Simulation summary

Formula & Space group & System & observed & Theory & Remark & Result \\
\hline
In$_{6}$Te$_{2}$Se$_{3}$S & Cm, #8 & - & - & PBE+D3(BJ) & - & E$_{form}$ -0.41 eV atom⁻¹ \\
PdSe$_{2}$ & Pa$\bar{3}$, #205 & Te$_{\mathrm{Se}}$ center, 1 in 16 & - & revTPSS & - & DOS within ~0.4 eV of E$_{F}$ 0.572 states/eV per atom \\
MgNi$_{2}$Ga & Fm$\bar{3}$m, #225 & - & - & r²SCAN+rVV10 & doubtful: it includes the strain energy of another functional's geometry & E$_{form}$ -0.33 eV atom⁻¹ \\
Nb$_{3}$B$_{2}$(100) surface & P4/mbm, #127 & 6.2 Å film & - & GGA-PBE & - & DOS within ~0.2 eV of E$_{F}$ 0.853 states/eV per atom \\
InAlO$_{3}$(100) surface & C2/m, #12 & 18.9 Å film & - & GGA-PBEsol & - & E$_{vac}$ − E$_{VBM}$ 6.71 eV \\
CuZn & - & film with its surfaces parallel to the (110) planes, about 8 Å thick, with Ag for the outermost Cu & - & DFT-LDA & - & DOS within ~0.2 eV of E$_{F}$ 0.371 states/eV per atom \\
Ta$_{5}$VN$_{6}$ & P$\bar{6}$, #174 & - & - & r²SCAN & - & E$_{form}$ -1.33 eV atom⁻¹ \\
CdHgAsI & R3m, #160 & neutral V$_{\mathrm{Hg}}$ center, 28-atom cell & - & GGA-PBE & - & mean radial shift ⟨Δr⟩ of the defect's first neighbours (negative if inward) 0.213 Å; largest host-atom relaxation distance 0.241 Å \\
Hf3TiC4 & C2/m & neutral Hf-on-Ti antisite, 32-atom cell & - & GGA-PBE & - & DOS within ~0.4 eV of E$_{F}$ 0.144 states/eV per atom \\
Ni2GeSi & P21/m & (010) surface, 6.8 Å film & - & r²SCAN & doubtful: it includes the strain energy of another functional's geometry & γ$_{surf}$ 1.80 J m-2 \\
Hf$_{5}$S$_{6}$Se$_{4}$ & P3m1, #156 & Bi$_{\mathrm{Hf}}$ center (site 4 of 5), 1 in 15 & - & vdW-DF-cx & doubtful: it includes the strain energy of another functional's geometry & substitution energy 4.88 eV \\
SnSiO$_{4}$(100) surface & P$\bar{4}$2$_{1}$m, #113 & 9.1 Å film & - & RPBE & - & E$_{vac}$ − E$_{VBM}$ 7.25 eV \\
BaTiO$_{3}$ & Pm, #6 & neutral V$_{\mathrm{Ti}}$ center, 30-atom cell, from the pure elements & - & GGA-PBEsol & - & ΔE$_{f}$ 14.64 eV \\
La$_{2}$O$_{2}$Se(11$\bar{2}$0) surface & P$\bar{3}$m1, #164 & 4.0 Å film & - & GGA-PBEsol & - & average nearest-neighbor distance 2.362 Å; distance between the top and bottom atomic planes of the slab 2.322 Å; minimum interatomic distance 2.194 Å \\
WMoS$_{2}$Se$_{2}$ & P$\bar{6}$m2, #187 & neutral V$_{\mathrm{Mo}}$ center, 24-atom cell, from the pure elements & - & PET-OMat-S (machine-learned potential) & doubtful: it includes the strain energy of another functional's geometry & ΔE$_{f}$ 6.13 eV \\
TaTi3Si4 & Pmmm & - & - & SCAN & - & DOS within ~0.4 eV of E$_{F}$ 0.539 states/eV per atom \\
Nb$_{2}$WMo$_{3}$(010) surface & Cmm2, #35 & 6.8 Å film & - & GGA-PBEsol & - & workfunction 4.80 eV \\
KBiF6 & Ia-3 & Cs substituting for K, 1 in 4 & - & GGA-PBE & - & substitution energy -0.09 eV \\
Hf3S5Te & R3 & sheet, 1 layer & - & DFT-LDA & - & E$_{vac}$ − E$_{VBM}$ 5.95 eV \\
Au$_{2}$Cu & P$\bar{3}$m1, #164 & - & - & DFT-LDA & - & DOS within ~0.2 eV of E$_{F}$ 0.279 states/eV per atom; avg. Fermi velocity v$_{F}$ 11.55 10⁵ m/s \\
SnGe$_{4}$Si & P3m1, #156 & - & - & PW91 & doubtful & DOS within ~0.2 eV of E$_{F}$ 0.045 states/eV per atom \\
ZrN(10$\bar{1}$0) surface & P6$_{3}$/mmc, #194 & 11.0 Å film & ZrN (Fm-3m): work function = 3.9 eV & GGA-PBEsol & - & workfunction 3.43 eV \\
GeSi$_{2}$N$_{4}$(010) surface & P2$_{1}$/m, #11 & 5.9 Å film & - & PBE0@PBE & - & electron affinity (EA) 3.82 eV \\
Mg$_{2}$SiGeO$_{6}$ & Cm, #8 & - & - & HSE06@PBE & - & computed band gap E$_{g}$ 5.35 eV \\